DFT results

- Li2AsPS6 (Cm), biaxial ε∥ = +3%, (100) plane: r2SCAN electron effective mass 2.13 m0
- K2CaC2O6 (R-3m), +1.5% biaxial strain in the (0001) plane: LDA electron effective mass 1.24 m0
- Pb4SnSeTe4 (R3m): revTPSS (remark: doubtful) electron effective mass 0.13 m0
- NaAgClBr (P3m1): PBEsol electron effective mass 0.34 m0
- LuYO3 (R32): WC electron effective mass 0.43 m0
- Hf2SrBaO6 (P4/mmm): GLLB-SC electron effective mass 0.57 m0
- Pb2Cs2Cl3Br3 (Pmm2): PBEsol electron effective mass 0.32 m0
- GaY4N5 (R-3m): PBE electron effective mass 0.27 m0
- GeSiO4 (C2), at 3 GPa: r2SCAN+D3(BJ) electron effective mass 0.55 m0
- LaNbO4 (lanthanum niobate) (P-4m2): mBJ (remark: doubtful) electron effective mass 0.94 m0
- Ge2COS (Cc), +1.5% (001) biaxial strain, out-of-plane dimension fixed: MS2 electron effective mass 0.35 m0
- Si2GeN4 (P2_1/m): r2SCAN electron effective mass 0.41 m0
- Mg3Cd3Zn2S8 (C2/m), at 3 GPa: PBE (remark: doubtful) electron effective mass 0.27 m0
- B3P2As (I-4m2), uniaxially strained by -1% along [100]: GFN1-xTB (tight binding) (remark: doubtful) electron effective mass 0.43 m0
- Hf2Sr2O5Te (I422): PBEsol electron effective mass 0.73 m0
- AlGaScN3 (I4mm), biaxial ε∥ = -3%, (001) plane: PBE (remark: doubtful) electron effective mass 0.21 m0
- Ca2WMoO8 (C2), +0.5% biaxial strain in the (010) plane: PBE (remark: doubtful) electron effective mass 4.65 m0
- Cd5LiO3F5 (R3m), +1% (0001) biaxial strain, out-of-plane dimension fixed: PBEsol electron effective mass 0.25 m0
- CsNbO3 (cesium niobate) (Amm2): PBEsol electron effective mass 1.77 m0
- ZnHgPb6Se8 (P2/m): PBE electron effective mass 0.17 m0
- GaInSSe, 2D sheet, biaxially strained in plane by -0.5%: PBEsol electron effective mass 0.22 m0
- ZrHfS4, 2D sheet, biaxially strained in plane by +1%: LDA (remark: doubtful) electron effective mass 0.47 m0
- Ga2BP3 (Imm2), P = 5 GPa: PBE+D4 electron effective mass 0.33 m0
- LuCs3Br6 (Fm-3m), P = 1.5 GPa: r2SCAN electron effective mass 0.38 m0
- SnS2 (tin disulfide) (I-42d), [001]–[110] shear strain: +2.4%: revPBE electron effective mass 0.31 m0
- Ta3SbN4O4 (Cm): LDA+U (remark: doubtful) electron effective mass 0.93 m0
- MgSe (magnesium selenide) (P6_3mc), [11-20]–[1-100] shear strain: +3.6%: SCAN electron effective mass 0.21 m0
- defect chalcopyrite ZnGa2S4 (I-4), +0.5% uniaxial strain along [100]: r2SCAN electron effective mass 0.25 m0
- AlPO4 (aluminum phosphate) (I-4), biaxial ε∥ = -0.75%, (001) plane: optB88-vdW electron effective mass 0.56 m0
- ZrHfCaSrO6 (F-43m): revTPSS electron effective mass 0.49 m0
- KCsCl2 (Cmcm): PBEsol electron effective mass 0.43 m0
- CdF2 (cadmium fluoride), 2D sheet, +3.2% uniaxial strain along the shortest lattice vector: RPBE electron effective mass 0.58 m0